{"compound": "Na5(CN2)2", "space_group": "C2/m", "method": "r2SCAN+rVV10", "shear modulus [GPa]": 18, "elastic modulus [GPa]": 45}
{"compound": "monoclinic GaIn₆GdSe₂₀", "space_group": "P2₁, No. 4", "method": "r2SCAN+rVV10", "shear modulus [GPa]": 8, "elastic modulus [GPa]": 20}
{"compound": "orthorhombic NiCo₂Si₆", "space_group": "Immm, No. 71", "system": "(031) face, NM calculation", "method": "r2SCAN", "surface energy [J/m²]": 1.59}
{"compound": "trigonal AlMgLiO₃", "space_group": "P3₁12, No. 151", "system": "(112̄2) face", "method": "r2SCAN", "IP [eV]": 5.47}
{"compound": "tetragonal TaKP₂", "space_group": "I4̄2d, No. 122", "method": "r2SCAN", "ρ [g/cm3]": 3.79, "energy above the convex hull of competing phases [meV/atom]": 372, "cohesive energy [eV atom⁻¹]": 4.31}
{"compound": "monoclinic ordered GeTe₀.₅S₀.₅", "space_group": "P2₁/c, No. 14", "method": "HSE06", "calculated smallest direct band-gap energy E_g,dir [eV]": 1.13, "calculated energy gap including spin-orbit interaction [eV]": 1.09}
{"compound": "monoclinic CdCl₂·H₂O", "space_group": "C2/m, No. 12", "method": "HSE06", "calculated bandgap [eV]": 1.64}
{"compound": "tetragonal Au₄Ba₂K", "space_group": "I4̄2d, No. 122", "method": "r2SCAN", "ρ [g/cm3]": 8.00, "energy above the convex hull of competing phases [meV/atom]": 95, "cohesive energy [eV atom⁻¹]": 3.26, "density of states at the Fermi energy [per eV per atom]": 0.34}
{"compound": "tetragonal AgAc₃S₂", "space_group": "P4/nmm, No. 129", "system": "(001) face", "method": "r2SCAN+rVV10", "surface energy [J/m²]": 0.41}
{"compound": "monoclinic ordered Ga₀.₅Al₀.₅BO₃", "space_group": "Cc, No. 9", "system": "V(O)[0]", "method": "r2SCAN", "total magnetic moment change ΔM upon vacancy formation [Bohr magnetons]": 0.00}
{"compound": "cubic ordered Mg₀.₇₅Zn₀.₂₅Te", "space_group": "P4̄3m, No. 215", "method": "DD-r2SCANH with spin-orbit coupling", "E_g^dir − E_g (DD-r2SCANH) [eV]": 0.00}
{"compound": "Mg5Zn14ScO(OH)20F19", "space_group": "P1", "method": "r2SCAN", "V/N [Å3/atom]": 8.9}